Computed values

- Lu6Os7Ga16 [Fm-3m]: r²SCAN net spin moment 0.0 μ_B/atom
- Ta8Si3B12 [P-62m, No. 189]: r²SCAN net spin moment 0.0 μ_B/atom
- ZnBiCl4 [P4/nnc, No. 126]: r²SCAN net spin moment 0.0 μ_B/atom
- NiCaO3 [Pnma, No. 62]: r²SCAN net spin moment 0.0 μ_B/atom
- U8CuSr7Ba16O48 [P-1, No. 2]: HSE06 net spin moment 0.0 μ_B/atom
- Ag3Mg [I4/mmm, No. 139]: r²SCAN net spin moment 0.0 μ_B/atom
- ZnCuAgSiTe4 [Pc, No. 7]: HSE06 net spin moment 0.0 μ_B/atom
- KTlI4 [I4mm]: r2SCAN+rVV10 net spin moment 0.0 μ_B/atom
- Mg3Zn15Ge2F40 [P1]: r²SCAN net spin moment 0.0 μ_B/atom
- In17Li3N18 [Cm, No. 8]: r²SCAN net spin moment 0.0 μ_B/atom
- NdCsTe2 [R-3m, No. 166]: r2SCAN+rVV10 (remark: 4f moments left out) net spin moment 0.0 μ_B/atom
- Zr8C2O [C2/m, No. 12]: r²SCAN net spin moment 0.0 μ_B/atom